With r²SCAN+rVV10, we obtain for isolated Ca atom on defective free-standing ML 1H-MoSe2 (one V_Se, upper Se sublayer) (remark: not checked against measurements; assumes that the spin changes freely) a barrier to pass through the sheet from where it lands (from above) of 5.66 eV and a barrier to pass through the sheet from where it lands (from below) of 4.11 eV.

Calculations on lone Ag atom on a free-standing 1H-MoS2 sheet, one layer thick, with Nb substituting for one Mo with rev-vdW-DF2 on r²SCAN+rVV10 geometries (remark: not checked against measurements) yield a barrier to pass through the sheet from where it lands of 6.89 eV.

Calculations on one Cu atom on free-standing monolayer GaS with one S vacancy in the upper face with r²SCAN+rVV10 (remark: not checked against measurements; a trap on the path costs more to leave; from below, a trap on the path costs more to leave; leaving the opening costs more) yield a barrier to pass through the sheet from where it lands (from above) of 1.54 eV and a barrier to pass through the sheet from where it lands (from below) of 0.50 eV.

Calculations on single Cr adatom on a free-standing pristine 1H-MoSe2 monolayer with HSE06+rVV10 on r²SCAN+rVV10 geometries (remark: not checked against measurements; assumes that the spin changes freely) yield a barrier to pass through the sheet from where it lands of 2.35 eV.

Calculations on single Cu atom on free-standing monolayer 1H-WS2 with a single W vacancy with rev-vdW-DF2 on r²SCAN+rVV10 geometries (remark: not checked against measurements; leaving the opening costs more) yield a barrier to pass through the sheet from where it lands of 0.07 eV.

Calculations on free-standing h-BN monolayer with one hexagonal ring removed and its 6 rim atoms each terminated with one H, plus one Ti adatom with rev-vdW-DF2 on r²SCAN+rVV10 geometries (remark: not checked against measurements; an electronic state is unsure; assumes that the spin changes freely) yield a barrier to pass through the sheet from where it lands of 0.31 eV.

Calculations on one Bi atom on free-standing monolayer h-BN with a 21.8° tilt boundary of pentagons and heptagons, with B-B bonds with rev-vdW-DF2 on r²SCAN+rVV10 geometries (remark: not checked against measurements; assumes that the spin changes freely) yield a barrier to pass through the sheet from where it lands (from above) of 7.16 eV and a barrier to pass through the sheet from where it lands (from below) of 7.16 eV.

Calculations on one tungsten atom on a suspended hexagonal BN single layer with one boron monovacancy with RPBE on r²SCAN+rVV10 geometries (remark: not checked against measurements; assumes that the spin changes freely; leaving the opening costs more) yield a barrier to pass through the sheet from where it lands of 1.54 eV.

With RPBE on r²SCAN+rVV10 geometries, we obtain for single In atom on freestanding 1H-MoS2 monolayer with two adjacent S column vacancies (four S atoms missing) (remark: not checked against measurements) a barrier to pass through the sheet from where it lands of 3.46 eV.

With HSE06+rVV10 on r²SCAN+rVV10 geometries, we obtain for one K atom on a suspended graphene membrane with two adjacent carbon atoms missing (remark: not checked against measurements) a barrier to pass through the sheet from where it lands of 7.23 eV.

With rev-vdW-DF2 on r²SCAN+rVV10 geometries, we obtain for one niobium atom on a suspended hexagonal BN single layer with one nitrogen monovacancy (remark: not checked against measurements; a trap on the path costs more to leave) a barrier to pass through the sheet from where it lands (from above) of 2.73 eV and a barrier to pass through the sheet from where it lands (from below) of 2.73 eV.

Calculations on Bi single atom + V_Se(top) in free-standing GaSe monolayer with RPBE on r²SCAN+rVV10 geometries (remark: not checked against measurements; may not be converged) yield a barrier to pass through the sheet from where it lands (from above) of 2.98 eV and a barrier to pass through the sheet from where it lands (from below) of 1.09 eV.

With rev-vdW-DF2 on r²SCAN+rVV10 geometries, we obtain for single Mo atom on freestanding pristine monolayer PtS2 in the 1T phase (remark: not checked against measurements; a trap on the path costs more to leave; this method shows no barrier at that structure) a barrier to pass through the sheet from where it lands of -0.01 eV.

With RPBE on rev-vdW-DF2 geometries, we obtain for Sc single atom + V_S(top) + V_S(bottom), same column, in free-standing 1H-TaS2 monolayer (remark: not checked against measurements) a barrier to pass through the sheet from where it lands of 2.69 eV.

Calculations on one Mg atom on free-standing monolayer 1H-WSe2 with one Se vacancy in the upper face with HSE06+rVV10 on r²SCAN+rVV10 geometries (remark: not checked against measurements; the top is a crossing of two electronic states) yield a barrier to pass through the sheet from where it lands (from above) of 4.55 eV and a barrier to pass through the sheet from where it lands (from below) of 3.22 eV.

Calculations on one Cr adatom on free-standing monolayer 1H-MoS2 with a 21.8° pentagon-heptagon tilt boundary containing Mo-Mo bonds with HSE06+rVV10 on r²SCAN+rVV10 geometries (remark: not checked against measurements; assumes that the spin changes freely; leaving the opening costs more) yield a barrier to pass through the sheet from where it lands of 1.06 eV.